Computed values

compound & symmetry & system & functional & remark & result \\
\hline
K2AlTlTe4 & I-42m, tetragonal & - & HSE06 hybrid DFT & - & volume 35 Å³ per atom \\
Fr2NbSeCl5 & I4mm, tetragonal & - & PET-MAD-S 1.6 (machine-learned potential) & without LO-TO splitting & top optical phonon 342 cm⁻¹ \\
Mg2Pb3 & R-3m, rhombohedral & - & PET-OMat-S (machine-learned potential) & - & elastic constant C44 5.06 GPa; Poisson's ratio (Hill average) 0.405; longitudinal speed of sound in a polycrystal 2.458 km/s; transverse speed of sound in a polycrystal 0.981 km/s; elastic Debye temperature 108.7 K \\
Ti2VIr2CuGa2 & P-4m2 & - & HSE06 hybrid DFT & - & net moment 0.3 μB per atom \\
CaCu2SiSe4 & I-42m & on the lattice of CaCu2SiS4 & HSE06 hybrid DFT & - & calculated band gap 2.3 eV \\
Y2NBi & P4/nmm, tetragonal & -1% biaxial strain in the (110) plane & AM05 & - & density of states within about 0.2 eV of the Fermi level 0.122 states/eV per atom; energy relative to the unstrained cell 2.776 meV/atom; mean in-plane stress, positive in tension -1.960 GPa \\
NiPtSn2 & P-3m1, trigonal & - & WC & - & density of states within about 0.2 eV of the Fermi level 0.440 states/eV per atom; mean Fermi velocity 8.126 10⁵ m/s \\
SrYCd4 & I-4m2, tetragonal & on the lattice of SrYGa4 & OFR2 & - & calculated band gap 0.0 eV \\